Simulation summary

| Crystal | Space group | Theory | Result |
|---|---|---|---|
| monoclinic ZrPN3 | #15 | r2SCAN | rms atomic displacement of zirconium per Cartesian direction at 298 K 0.063 Å; rms atomic displacement of phosphorus per Cartesian direction at 298 K 0.052 Å; rms atomic displacement of nitrogen per Cartesian direction at 298 K 0.066 Å |
| rhombohedral PbSb2Te4 | #166 | r²SCAN+rVV10 | rms atomic displacement of lead per Cartesian direction at 298 K 0.120 Å; rms atomic displacement of antimony per Cartesian direction at 298 K 0.123 Å; rms atomic displacement of tellurium per Cartesian direction at 298 K 0.105 Å |
| tetragonal BaAgSeF | #129 | r2SCAN | rms atomic displacement of silver per Cartesian direction at 298 K 0.153 Å; rms atomic displacement of barium per Cartesian direction at 298 K 0.100 Å; rms atomic displacement of selenium per Cartesian direction at 298 K 0.109 Å; rms atomic displacement of fluorine per Cartesian direction at 298 K 0.114 Å |
| Lu3RuO7 | Amm2 | r2SCAN | rms atomic displacement of lutetium per Cartesian direction at 298 K 0.069 Å; rms atomic displacement of ruthenium per Cartesian direction at 298 K 0.056 Å; rms atomic displacement of oxygen per Cartesian direction at 298 K 0.087 Å |
| orthorhombic Ba3NbAs3O | #62 | r²SCAN+rVV10 | rms atomic displacement of barium per Cartesian direction at 298 K 0.111 Å; rms atomic displacement of niobium per Cartesian direction at 298 K 0.091 Å; rms atomic displacement of arsenic per Cartesian direction at 298 K 0.115 Å; rms atomic displacement of oxygen per Cartesian direction at 298 K 0.106 Å |
| tetragonal CaAgTeF | #129 | r2SCAN | rms atomic displacement of silver per Cartesian direction at 298 K 0.138 Å; rms atomic displacement of calcium per Cartesian direction at 298 K 0.108 Å; rms atomic displacement of tellurium per Cartesian direction at 298 K 0.102 Å; rms atomic displacement of fluorine per Cartesian direction at 298 K 0.109 Å |
| rhombohedral CrF3 | #167 | r²SCAN+U | rms atomic displacement of chromium per Cartesian direction at 298 K 0.068 Å; rms atomic displacement of fluorine per Cartesian direction at 298 K 0.095 Å |
| rhombohedral K2Zn(SeO3)2 | #166 | r2SCAN | rms atomic displacement of potassium per Cartesian direction at 298 K 0.137 Å; rms atomic displacement of zinc per Cartesian direction at 298 K 0.097 Å; rms atomic displacement of selenium per Cartesian direction at 298 K 0.089 Å; rms atomic displacement of oxygen per Cartesian direction at 298 K 0.121 Å |
| rhombohedral NaBa3NbO6 | #167 | r2SCAN | rms atomic displacement of sodium per Cartesian direction at 298 K 0.109 Å; rms atomic displacement of barium per Cartesian direction at 298 K 0.085 Å; rms atomic displacement of niobium per Cartesian direction at 298 K 0.067 Å; rms atomic displacement of oxygen per Cartesian direction at 298 K 0.096 Å |
| rhombohedral SrMn(SO4)2 | #148 | r²SCAN+U | rms atomic displacement of strontium per Cartesian direction at 298 K 0.107 Å; rms atomic displacement of manganese per Cartesian direction at 298 K 0.093 Å; rms atomic displacement of sulfur per Cartesian direction at 298 K 0.081 Å; rms atomic displacement of oxygen per Cartesian direction at 298 K 0.108 Å |
| langasite-type Sr3Ga3NbSi2O14 | - | r2SCAN | rms atomic displacement of strontium per Cartesian direction at 298 K 0.087 Å; rms atomic displacement of gallium per Cartesian direction at 298 K 0.074 Å; rms atomic displacement of niobium per Cartesian direction at 298 K 0.071 Å; rms atomic displacement of silicon per Cartesian direction at 298 K 0.072 Å; rms atomic displacement of oxygen per Cartesian direction at 298 K 0.097 Å |
| orthorhombic Li3P7 | #19 | r2SCAN | rms atomic displacement of lithium per Cartesian direction at 298 K 0.173 Å; rms atomic displacement of phosphorus per Cartesian direction at 298 K 0.130 Å |
| Rh2P | Fm-3m | r2SCAN | rms atomic displacement of rhodium per Cartesian direction at 298 K 0.061 Å; rms atomic displacement of phosphorus per Cartesian direction at 298 K 0.064 Å |
| monoclinic CoGe | C2/m | r2SCAN | rms atomic displacement of cobalt per Cartesian direction at 298 K 0.069 Å; rms atomic displacement of germanium per Cartesian direction at 298 K 0.075 Å |
| tetragonal LaIn(AsO4)2 | #82 | r2SCAN | rms atomic displacement of lanthanum per Cartesian direction at 298 K 0.074 Å; rms atomic displacement of indium per Cartesian direction at 298 K 0.087 Å; rms atomic displacement of arsenic per Cartesian direction at 298 K 0.074 Å; rms atomic displacement of oxygen per Cartesian direction at 298 K 0.095 Å |
| ZnS2O6F2 | P-3 | r²SCAN+rVV10 | rms atomic displacement of zinc per Cartesian direction at 298 K 0.121 Å; rms atomic displacement of sulfur per Cartesian direction at 298 K 0.113 Å; rms atomic displacement of oxygen per Cartesian direction at 298 K 0.136 Å; rms atomic displacement of fluorine per Cartesian direction at 298 K 0.154 Å |
| cubic Ba6Mg23 | #225 | r2SCAN | rms atomic displacement of barium per Cartesian direction at 298 K 0.128 Å; rms atomic displacement of magnesium per Cartesian direction at 298 K 0.130 Å |
| hexagonal NbCrSi | #189 | r2SCAN | rms atomic displacement of niobium per Cartesian direction at 298 K 0.058 Å; rms atomic displacement of chromium per Cartesian direction at 298 K 0.065 Å; rms atomic displacement of silicon per Cartesian direction at 298 K 0.065 Å |
| diopside (CaMgSi2O6) | - | r2SCAN | rms atomic displacement of calcium per Cartesian direction at 298 K 0.083 Å; rms atomic displacement of magnesium per Cartesian direction at 298 K 0.070 Å; rms atomic displacement of silicon per Cartesian direction at 298 K 0.060 Å; rms atomic displacement of oxygen per Cartesian direction at 298 K 0.077 Å |
| monoclinic AgGe2AsSe6 | #15 | r²SCAN+rVV10 | rms atomic displacement of silver per Cartesian direction at 298 K 0.210 Å; rms atomic displacement of germanium per Cartesian direction at 298 K 0.116 Å; rms atomic displacement of arsenic per Cartesian direction at 298 K 0.136 Å; rms atomic displacement of selenium per Cartesian direction at 298 K 0.135 Å |
| monoclinic Ga2AlCrS6 | #15 | r2SCAN | rms atomic displacement of gallium per Cartesian direction at 298 K 0.084 Å; rms atomic displacement of aluminum per Cartesian direction at 298 K 0.087 Å; rms atomic displacement of chromium per Cartesian direction at 298 K 0.073 Å; rms atomic displacement of sulfur per Cartesian direction at 298 K 0.090 Å |
| double perovskite Sr2EuRuO6 | - | r2SCAN | rms atomic displacement of strontium per Cartesian direction at 298 K 0.090 Å; rms atomic displacement of europium per Cartesian direction at 298 K 0.066 Å; rms atomic displacement of ruthenium per Cartesian direction at 298 K 0.057 Å; rms atomic displacement of oxygen per Cartesian direction at 298 K 0.093 Å |
| hexagonal ordered W0.875Mo0.125Se2 | #187 | r²SCAN+rVV10 | rms atomic displacement of tungsten per Cartesian direction at 298 K 0.066 Å; rms atomic displacement of molybdenum per Cartesian direction at 298 K 0.066 Å; rms atomic displacement of selenium per Cartesian direction at 298 K 0.074 Å |
| tetragonal C2HK5N4 | #130 | r²SCAN+rVV10 | rms atomic displacement of potassium per Cartesian direction at 298 K 0.140 Å; rms atomic displacement of carbon per Cartesian direction at 298 K 0.120 Å; rms atomic displacement of nitrogen per Cartesian direction at 298 K 0.146 Å; rms atomic displacement of hydrogen per Cartesian direction at 298 K 0.190 Å |
| cubic CuZnCr4Se8 | #216 | r2SCAN | rms atomic displacement of copper per Cartesian direction at 298 K 0.102 Å; rms atomic displacement of zinc per Cartesian direction at 298 K 0.099 Å; rms atomic displacement of chromium per Cartesian direction at 298 K 0.086 Å; rms atomic displacement of selenium per Cartesian direction at 298 K 0.086 Å |
| monoclinic LaY3S6 | #11 | r2SCAN | rms atomic displacement of lanthanum per Cartesian direction at 298 K 0.084 Å; rms atomic displacement of yttrium per Cartesian direction at 298 K 0.087 Å; rms atomic displacement of sulfur per Cartesian direction at 298 K 0.089 Å |
| SrAg2S2 | P-3m1 | r2SCAN | rms atomic displacement of silver per Cartesian direction at 298 K 0.150 Å; rms atomic displacement of strontium per Cartesian direction at 298 K 0.099 Å; rms atomic displacement of sulfur per Cartesian direction at 298 K 0.100 Å |
| Ca3Sc2(SeO3)6 | R-3c | r2SCAN | rms atomic displacement of calcium per Cartesian direction at 298 K 0.099 Å; rms atomic displacement of scandium per Cartesian direction at 298 K 0.089 Å; rms atomic displacement of selenium per Cartesian direction at 298 K 0.094 Å; rms atomic displacement of oxygen per Cartesian direction at 298 K 0.110 Å |
| SrCaF4 | I41/amd | r2SCAN | rms atomic displacement of strontium per Cartesian direction at 298 K 0.080 Å; rms atomic displacement of calcium per Cartesian direction at 298 K 0.083 Å; rms atomic displacement of fluorine per Cartesian direction at 298 K 0.099 Å |
| monoclinic Sr4PbI4 | #12 | r²SCAN+rVV10 | rms atomic displacement of strontium per Cartesian direction at 298 K 0.138 Å; rms atomic displacement of lead per Cartesian direction at 298 K 0.124 Å; rms atomic displacement of iodine per Cartesian direction at 298 K 0.155 Å |
| α-Cs3Sb2Cl9 | P-3m1 | r²SCAN+rVV10 | rms atomic displacement of cesium per Cartesian direction at 298 K 0.192 Å; rms atomic displacement of antimony per Cartesian direction at 298 K 0.136 Å; rms atomic displacement of chlorine per Cartesian direction at 298 K 0.198 Å |
| orthorhombic Mn3B4 | #71 | r2SCAN | rms atomic displacement of manganese per Cartesian direction at 298 K 0.052 Å; rms atomic displacement of boron per Cartesian direction at 298 K 0.061 Å |